Simulation summary

Ga3Sb2As in P3m1, -0.75% biaxial strain in the (0001) plane
functional: rev-vdW-DF2
electronic density of states near the Fermi level (within about 0.2 eV): 0.032 states/eV per atom